Calculated properties

- Cd₃BeS₄ (space group I4̄2m, No. 121): r2SCAN meta-GGA V/N 22 Å³/atom
- Pb₃SnO₅ (space group Pmc2₁, No. 26): r2SCAN meta-GGA V/N 18 Å³/atom